First-principles data

With DFT-PBEsol, we obtain for Sc$_2$Ca$_2$Sb$_2$P (space group I4/mmm, No. 139) (remark: without LO-TO splitting) a highest phonon wavenumber at q = 0 (without LO–TO splitting) of 496 1/cm.
With PET-MAD-S 1.6 (machine-learned potential), we obtain for Cs2AgAuTe2 (space group P-6m2) (remark: without LO-TO splitting) a highest phonon wavenumber at q = 0 (without LO–TO splitting) of 136 1/cm.
Calculations on FePdNi3 (space group P-1) with EAM (force field) (remark: without LO-TO splitting) yield a highest phonon wavenumber at q = 0 (without LO–TO splitting) of 279 1/cm.
With DFT-PBEsol, we obtain for Zn$_2$Zr$_4$S (space group C2/m, No. 12) (remark: without LO-TO splitting) a highest phonon wavenumber at q = 0 (without LO–TO splitting) of 407 1/cm.
Calculations on CuAuO2 (space group P63/mmc) with MACE-MPA-0 (machine-learned potential) (remark: without LO-TO splitting) yield a highest phonon wavenumber at q = 0 (without LO–TO splitting) of 503 1/cm.
With DFT-PBEsol, we obtain for PdSrSb (space group I4$_1$md, No. 109) (remark: without LO-TO splitting) a highest phonon wavenumber at q = 0 (without LO–TO splitting) of 202 1/cm.
With PET-MAD-S 1.6 (machine-learned potential), we obtain for ordered Ta$_{0.2}$Nb$_{0.8}$ (space group I4/m, No. 87) (remark: without LO-TO splitting) a highest phonon wavenumber at q = 0 (without LO–TO splitting) of 172 1/cm.
With MACE-MPA-0 (machine-learned potential), we obtain for OsRb$_2$O$_4$ (space group I$\bar{4}$2m, No. 121) (remark: doubtful: it relaxed to a cell whose proportions differ from the given one's by over 8%; without LO-TO splitting) a highest phonon wavenumber at q = 0 (without LO–TO splitting) of 848 1/cm.
With DFT-PBEsol, we obtain for ordered Ta$_{0.5}$Nb$_{0.5}$C (space group R3m, No. 160) (remark: without LO-TO splitting) a highest phonon wavenumber at q = 0 (without LO–TO splitting) of 703 1/cm.
With MACE-MPA-0 (machine-learned potential), we obtain for SrSc2In3 (space group P4/mmm) (remark: without LO-TO splitting) a highest phonon wavenumber at q = 0 (without LO–TO splitting) of 168 1/cm.
With PET-OMat-S (machine-learned potential), we obtain for VTaN (space group P3m1, No. 156) (remark: without LO-TO splitting) a highest phonon wavenumber at q = 0 (without LO–TO splitting) of 557 1/cm.
Calculations on CuAuBa$_2$ (space group R3m, No. 160) with SevenNet-0 (machine-learned potential) (remark: without LO-TO splitting) yield a highest phonon wavenumber at q = 0 (without LO–TO splitting) of 94 1/cm.
Calculations on AlCu$_6$Y$_2$ (space group P$\bar{3}$m1, No. 164) with PET-OMat-S (machine-learned potential) (remark: without LO-TO splitting) yield a highest phonon wavenumber at q = 0 (without LO–TO splitting) of 298 1/cm.
With PET-OMat-S (machine-learned potential), we obtain for Cu$_2$NiMn (space group I$\bar{4}$m2, No. 119) (remark: without LO-TO splitting) a highest phonon wavenumber at q = 0 (without LO–TO splitting) of 260 1/cm.
Calculations on W$_4$V$_5$Nb (space group P4/mmm, No. 123) with MACE-MPA-0 (machine-learned potential) (remark: without LO-TO splitting) yield a highest phonon wavenumber at q = 0 (without LO–TO splitting) of 296 1/cm.
Calculations on Co$_6$Ti$_7$ (space group R$\bar{3}$m, No. 166) with MACE-MPA-0 (machine-learned potential) (remark: without LO-TO splitting) yield a highest phonon wavenumber at q = 0 (without LO–TO splitting) of 289 1/cm.
With MEAM (force field), we obtain for Fe$_5$Mn$_3$ (space group R$\bar{3}$m, No. 166) (remark: not the ground state; without LO-TO splitting) a highest phonon wavenumber at q = 0 (without LO–TO splitting) of 248 1/cm.
With SevenNet-l3i5 (machine-learned potential), we obtain for Sn$_4$Rh$_3$ (space group R$\bar{3}$m, No. 166) (remark: without LO-TO splitting) a highest phonon wavenumber at q = 0 (without LO–TO splitting) of 173 1/cm.
Calculations on ordered Ga$_{0.6}$Al$_{0.4}$P$_{0.4}$Sb$_{0.6}$ (space group R3m, No. 160) with PET-OMat-S (machine-learned potential) (remark: without LO-TO splitting) yield a highest phonon wavenumber at q = 0 (without LO–TO splitting) of 408 1/cm.
Calculations on Li$_2$SeI$_6$ (space group R$\bar{3}$, No. 148) with MACE-MPA-0+D3(BJ) (machine-learned potential) (remark: without LO-TO splitting) yield a highest phonon wavenumber at q = 0 (without LO–TO splitting) of 241 1/cm.
With DFT-PBEsol, we obtain for Ru$_5$V$_4$Zr (space group P4/mmm, No. 123) (remark: without LO-TO splitting) a highest phonon wavenumber at q = 0 (without LO–TO splitting) of 287 1/cm.
With DFT-PBEsol, we obtain for TiTl$_2$Cl$_2$Br$_4$ (space group C2/m, No. 12) (remark: without LO-TO splitting) a highest phonon wavenumber at q = 0 (without LO–TO splitting) of 347 1/cm.
With PET-OMAD-S (machine-learned potential), we obtain for Ga$_4$PdSc$_5$ (space group P4/mmm, No. 123) (remark: without LO-TO splitting) a highest phonon wavenumber at q = 0 (without LO–TO splitting) of 249 1/cm.
With DFT-PBEsol, we obtain for VMo2 (space group P21/m) (remark: without LO-TO splitting) a highest phonon wavenumber at q = 0 (without LO–TO splitting) of 277 1/cm.